scalar-relativistic LDA gives an isolated pair of neutral Cs and Re atoms (lowest electronic state found, relative to the separate atoms) (remark: not checked against measurements) an interaction energy at a separation of 0.4 Å of 8680.5 eV, an interaction energy at a separation of 0.45 Å of 6013.7 eV, an interaction energy at a separation of 0.5 Å of 4316.1 eV, an interaction energy at a separation of 0.6 Å of 2386.7 eV, an interaction energy at a separation of 0.7 Å of 1373.4 eV and an interaction energy at a separation of 0.8 Å of 814.0 eV. LC-ωPBE-D3(BJ)/SMD//B3LYP-D4 gives the aqueous cleavage of the Si-Cl bond of Si(OSiH3)2(OH)-Cl (a cluster model of SiO2 with leftover Cl) by water (helped by HF) (3 further explicit waters, etchant at 1 mol/L, associative path) (remark: this method missed its lab check) a relative Gibbs energy of the pre-reactive complex (25 °C, separated reactants as zero) of 25.6 kJ/mol, a free energy of TS1 (Si–O formation with H transfer) relative to the isolated reactants at 25 °C of 52.0 kJ/mol, a Gibbs energy of the addition intermediate at 25 °C measured from the isolated reactants of 41.3 kJ/mol, a Gibbs free energy ΔG at 25 °C of the second transition state, in which the Si–Cl bond breaks and H is transferred, referenced to infinitely separated reactants of 49.6 kJ/mol and a ΔG of the product complex vs. separated reactants (25 °C) of -7.9 kJ/mol. RPBE on r2SCAN+rVV10 geometries predicts that an In atom adsorbed on divacancy-defective free-standing graphene (remark: not checked against measurements; leaving the opening costs more) has a through-plane migration barrier across the sheet from the deepest site of 0.53 eV. rev-vdW-DF2 with HSE06 band edges predicts that Ge substituting for Ga (Ge$_{Ga}$) in wurtzite gallium nitride (P6$_{3}$mc, no. 186) (using elemental reference phases for the atomic chemical potentials) (remark: not checked against measurements) has an energy of defect formation with the Fermi level at the gap centre of 0.46 eV and an energetically most favorable charge state, Fermi level halfway between VBM and CBM of 1 e.